Calculated properties

α-Al2O3 (R-3c), La on Al's site next to a vacancy of O, charge -1, spin 1/2, about C1 symmetry, nucleus: Al with 5 O at 1.82 to 2.06 Å, 2.76 Å from the atom with the most spin; r²SCAN on HSE06 geometries; quadrupole coupling constant C$_Q$(²⁷Al) -11.3 MHz; spin density integrated over the atom's Voronoi cell 0.300 electrons
AlN, Ir substituting for Al (Ir$_{Al}$), charge +1, spin 1/2, about C1 symmetry, nucleus: Al with 4 N at 1.88 to 1.92 Å, 3.23 Å from the atom with the most spin; r²SCAN on HSE06 geometries; quadrupole coupling constant C$_Q$(²⁷Al) -2.19 MHz; spin density integrated over the atom's Voronoi cell 0.004 electrons